Computed values

At the LDA level, ordered CoGe0.25Si0.75 (P21, monoclinic) (+2.4% uniaxial strain parallel to [010]) shows a D(E) averaged from about 0.4 eV below to about 0.4 eV above E_F of 0.572 states/eV per atom. At the r²SCAN level, intermetallic Fe7CoNi6 (P4/mmm, tetragonal) shows a D(E) averaged from about 0.4 eV below to about 0.4 eV above E_F of 0.616 states/eV per atom, an electron spin polarization in an energy window around E_F of -58.89 % and a largest atomic spin magnetic moment of 2.861 Bohr magnetons. At the PBE+D3(BJ) level, ordered ReS0.5Se1.5 (P-3m1, trigonal) shows a D(E) averaged from about 0.4 eV below to about 0.4 eV above E_F of 0.688 states/eV per atom. At the GGA-PBEsol level, Hf4Zr3N7 (hafnium zirconium nitride) (R-3m, rhombohedral) (+0.5% uniaxial strain parallel to [0001]) shows a D(E) averaged from about 0.4 eV below to about 0.4 eV above E_F of 0.301 states/eV per atom, an E(ε) − E(0) of 0.295 meV/atom and a σ (uniaxial, tension positive) of 1.707 GPa. According to GGA-PBEsol, spinel V3O4 (biaxial ε_∥ = -2.4%, (001) plane) has a D(E) averaged from about 0.4 eV below to about 0.4 eV above E_F of 0.841 states/eV per atom, an electron spin polarization in an energy window around E_F of 58.99 %, a largest atomic spin magnetic moment of 2.030 Bohr magnetons, an E(ε) − E(0) of 11.16 meV/atom and an avg. in-plane stress (+ = tension) of -4.830 GPa. According to LDA, CuO (P4/nmm) has a D(E) averaged from about 0.4 eV below to about 0.4 eV above E_F of 0.485 states/eV per atom and a highest Γ-point phonon frequency of the simulation cell of 611.2 cm^-1. According to SCAN, intermetallic AuCuSn2 (R-3, rhombohedral) has a D(E) averaged from about 0.4 eV below to about 0.4 eV above E_F of 0.300 states/eV per atom. At the LDA level, Fe3TlTe3 (iron thallium telluride) (P63/m, hexagonal) shows a D(E) averaged from about 0.4 eV below to about 0.4 eV above E_F of 0.710 states/eV per atom, an electron spin polarization in an energy window around E_F of 28.65 % and a largest atomic spin magnetic moment of 2.028 Bohr magnetons. According to PBE+D3(BJ), W2Mo2SeTe7 (Pm) (+2% biaxial strain in the (001) plane) has a D(E) averaged from about 0.4 eV below to about 0.4 eV above E_F of 0.358 states/eV per atom, an E(ε) − E(0) of 9.069 meV/atom and an avg. in-plane stress (+ = tension) of 3.090 GPa. At the r²SCAN level, ordered Ta0.5Nb0.5Mo2P3 (Cm, monoclinic) (biaxial ε_∥ = -1.5%, (100) plane) (remark: doubtful: the average over energy may be far from the value at the Fermi level itself, and can even change the other way) shows a D(E) averaged from about 0.4 eV below to about 0.4 eV above E_F of 0.420 states/eV per atom. At the r2SCAN+D3(BJ) level, Ge4Si5C3 (P3m1) (at 4 GPa) (remark: doubtful) shows a D(E) averaged from about 0.4 eV below to about 0.4 eV above E_F of 0.126 states/eV per atom. According to GGA-PBE, ordered In0.5Ga0.25Al0.25O (P-31m, trigonal) (remark: doubtful) has a D(E) averaged from about 0.4 eV below to about 0.4 eV above E_F of 0.042 states/eV per atom. At the GFN1-xTB (tight binding) level, ordered SnSi2.5Ge2.5C (R3m, rhombohedral) (+1% uniaxial strain parallel to [0001]) shows a D(E) averaged from about 0.4 eV below to about 0.4 eV above E_F of 0.157 states/eV per atom. At the GGA-PBEsol level, intermetallic IrNi5Cu2Al8 (Cmmm, orthorhombic) (+2% (001) biaxial strain, out-of-plane dimension fixed) shows a D(E) averaged from about 0.4 eV below to about 0.4 eV above E_F of 0.371 states/eV per atom, an E(ε) − E(0) of 11.67 meV/atom and an avg. in-plane stress (+ = tension) of 7.253 GPa. At the GGA-PBEsol level, HfRuN (hafnium ruthenium nitride) (Pm, monoclinic) (at the lattice parameters of HfZrN) (remark: doubtful: a control may not isolate what it is meant to, or may not be quite as described) shows a D(E) averaged from about 0.4 eV below to about 0.4 eV above E_F of 0.580 states/eV per atom. At the AM05 level, intermetallic Be12Pt (I4/mmm, tetragonal) (+0.75% uniaxial strain parallel to [001]) shows a D(E) averaged from about 0.4 eV below to about 0.4 eV above E_F of 0.149 states/eV per atom, an E(ε) − E(0) of 0.463 meV/atom and a σ (uniaxial, tension positive) of 2.390 GPa. According to PBE+D3(BJ), ordered W0.75Mo0.25Se0.5Te1.5 (Pm, monoclinic) (biaxial ε_∥ = +0.5%, (001) plane) has a D(E) averaged from about 0.4 eV below to about 0.4 eV above E_F of 0.298 states/eV per atom, an E(ε) − E(0) of 0.561 meV/atom and an avg. in-plane stress (+ = tension) of 0.762 GPa. According to LDA, WMo5N6 (tungsten molybdenum nitride) (C2/m, monoclinic) has a D(E) averaged from about 0.4 eV below to about 0.4 eV above E_F of 0.463 states/eV per atom. According to r²SCAN, Ta3WMo4N4 (P4mm) (+1.5% biaxial strain in the (001) plane) has a D(E) averaged from about 0.4 eV below to about 0.4 eV above E_F of 0.310 states/eV per atom. According to GGA-PBEsol, MgVPBr (P4/mmm, tetragonal) (remark: doubtful) has a D(E) averaged from about 0.4 eV below to about 0.4 eV above E_F of 0.697 states/eV per atom. At the rSCAN level, Ba2Ti2Fe2As4O (I4/mmm, tetragonal) (biaxial ε_∥ = +3.6%, (001) plane) (remark: doubtful) shows a D(E) averaged from about 0.4 eV below to about 0.4 eV above E_F of 0.664 states/eV per atom. At the r²SCAN level, GeOSe (P213, cubic) (at the lattice parameters of ZrOSe) (remark: doubtful) shows a D(E) averaged from about 0.4 eV below to about 0.4 eV above E_F of 0.122 states/eV per atom. At the optB88-vdW level, ordered WSe0.75Te1.25 (Pm, monoclinic) (biaxial ε_∥ = +1%, (001) plane) shows a D(E) averaged from about 0.4 eV below to about 0.4 eV above E_F of 0.272 states/eV per atom, an E(ε) − E(0) of 2.822 meV/atom and an avg. in-plane stress (+ = tension) of 1.689 GPa. At the GGA-PBEsol level, RbZrFeAs2 (I-4m2) (spins ferromagnetic) shows a D(E) averaged from about 0.4 eV below to about 0.4 eV above E_F of 0.549 states/eV per atom, an electron spin polarization in an energy window around E_F of -80.85 % and a largest atomic spin magnetic moment of 2.727 Bohr magnetons.